reaction Ru(cymene)(tmm)(g) + 7 N2H4(g) → Ru(s) + 14 HCN(g) + 17 H2(g), cymene: p-cymene, tmm: trimethylenemethane; ωB97M(2) with measured sublimation enthalpies (remark: the same calculation in ωB97M-V missed its lab check); reaction enthalpy at 298 K: 11.58 eV
tantalum (#229), interstitial H (H(i)) diffusion, 1 × 10⁵ Pa H2, excl. tunneling, ideal dilute solution assumed with no compound forming; PBEsol + harmonic transition-state theory on rescaled r2SCAN geometries and vibrations (remark: the same calculation in r2SCAN missed its lab check on activation energies; beyond the dilute limit, so only a formal value); log10 of the permeability in atoms/(m s) (100 °C): 23.0; log10 of the permeability in atoms/(m s) (400 °C): 21.3; log10 of the permeability in atoms/(m s) (800 °C): 20.5
gaseous Hf(MeCp)Me(OMe)⁻, singlet, anion of: methoxo(methyl)(methylcyclopentadienyl)hafnium; ωB97X-D3(BJ) (remark: more diffuse functions might bind the anion more); Hirshfeld charge on the Hf atom: 0.25 e; Hirshfeld charge on the methylcyclopentadienyl ligand: -0.53 e; Hirshfeld charge on the methyl ligand: -0.37 e; Hirshfeld charge on the methoxo ligand: -0.35 e
TS1 for aqueous HF-assisted Si–O hydrolysis of the SiO2 model cluster Si(OH)2F-OSi(OH)3, 3 further explicit waters, etchant at 1 mol/L, associative path; at this point: Si-O forms; ωB97M-V/SMD//B3LYP-D4; Si-O Wiberg bond order (bond to the leaving group): 0.70; intrinsic atomic orbital charge on the central Si: 1.97 e; intrinsic atomic orbital charge on the leaving O: -1.02 e; Si-O Wiberg bond order (forming bond): 0.22